Formula; Symmetry; System; Functional; Average DOS within approximately ±0.2 eV of the Fermi level [states/eV per atom]
IrAg7; Fm-3m; +3% biaxial strain in the (001) plane; WC; 0.405
MgCd2Sn2Se5 (magnesium cadmium tin selenide); R3m, rhombohedral; -; optB86b-vdW; 0.047